DFT results

We ran r2SCAN meta-GGA on ErGaO₃ in P6₃cm (remark: 4f moments left out) and found that its net moment is 0.00 μB per atom.
We ran r2SCAN+rVV10 on Cd2SbI in Pna21 and found that its hole mass in the heaviest direction is 3.92 mₑ, its holes' distance to the next band at their edge is 0.16 eV, its electrons' least distance to the next band, among the states near their edge is 0.68 eV, its holes' least distance to the next band, among the states near their edge is 0.00 eV, its distance from the electrons' edge to the other spin's is 0.00 eV and its distance from the holes' edge to the other spin's is 0.00 eV.
We ran r2SCAN, on the structure from HSE06 on ZrNF in P2₁/c and found that its electronic permittivity in r2SCAN is 5.56.
We ran r2SCAN+rVV10 on ZrSe₂S in P2₁/m and found that its volume is 22.7 Å³ per atom.
When Ca₂WO₅ in P2₁/c is calculated with r2SCAN meta-GGA (remark: without LO-TO splitting), the top optical phonon is 875 cm⁻¹.
When Cu2TiS4 in P-3m1 is calculated with r2SCAN meta-GGA, the density is 4.09 g/cm³, the energy above competing phases is 9 meV/atom, the cohesive energy is 4.27 eV/atom and the states at Fermi level is 0.40 per eV per atom.
We ran isotropic Eliashberg theory in r2SCAN on Ti3B4 in Immm and found that its superconducting temperature by isotropic Eliashberg theory in r2SCAN is 0.0 K.
We ran strained cells' stresses (r2SCAN+rVV10) on CaAl2Se4 in R-3m (temperature: 300, bands: hse06, carriers: holes, doping: 19) and found that its longitudinal modulus, as AMSET was given it is 59 GPa.
When RbZn4N3 in R-3m is calculated with r2SCAN meta-GGA, the density is 5.93 g/cm³, the cohesive energy is 2.64 eV/atom and the states at Fermi level is 0.002 per eV per atom.
We ran vdW-DF3-opt2 on TlIr₂O₄ in P2/m and found that its volume is 15.5 Å³ per atom.
When CsZnScSe₃ in Cmcm is calculated with r2SCAN meta-GGA, the net moment is 0.00 μB per atom.
When SbTeI in R3m is calculated with r2SCAN+rVV10, averaged at 300 K, the mean hole mass is 0.64 mₑ.